* MeCHO adsorbed on amorphous SiO2 with 2.1 OSiMe3 and 2.1 OH per nm², coverage 0.69 per nm², intact: RPBE-D3//r²SCAN+rVV10 (remark: not checked against measurements; distant slab atoms move, so it may depend on the cell's size; one small patch, and a learned potential made the glass; the surface is metastable, as it has a lower form; at best metastable, as a reacted form is lower in r2SCAN+rVV10) Ead (negative values indicate attraction to the surface) -0.48 eV
* BuNH2 adsorbed on Si(100)-(2×1), with one H on each dimer atom, coverage 0.85 per nm², intact: HSE06-D3//r²SCAN+rVV10 (remark: not checked against measurements) Ead (negative values indicate attraction to the surface) -0.42 eV